Simulation summary

harmonic transition-state theory on optB88-vdW//rev-vdW-DF2 predicts that the bond scission of adsorbed AlH2Cl that gives AlHCl* and H* on molybdenum (110) (remark: the same calculation in rev-vdW-DF2 missed its lab check on barriers) has a log10(k_f/s⁻¹) at 200 °C of 12.5, a log10(k_f/s⁻¹) at 300 °C of 12.6, a log10(k_f/s⁻¹) at 400 °C of 12.6, a log10(k_rev/s⁻¹) at 300 °C, per site at unit coverages of 10.2 and a log₁₀ of the surface reaction probability per collision from the gas phase at 300 °C of 0.0. harmonic transition-state theory on rev-vdW-DF2 predicts that the bond scission of adsorbed NH3 that gives NH2* and H* on ruthenium (10-15) (remark: this method missed its lab check on barriers) has a log10(k_f/s⁻¹) at 200 °C of 4.9, a log10(k_f/s⁻¹) at 300 °C of 6.2, a log10(k_f/s⁻¹) at 400 °C of 7.1, a log10(k_rev/s⁻¹) at 300 °C, per site at unit coverages of 0.7 and a log₁₀ of the surface reaction probability per collision from the gas phase at 300 °C of 0.0.